r²SCAN run on NiPdGe2 (space group #11) finished: net magnetization = 0.00 Bohr magnetons per atom
r²SCAN+rVV10 run on Mn2TeO6 (space group P42/mnm) finished: net magnetization = 0.00 Bohr magnetons per atom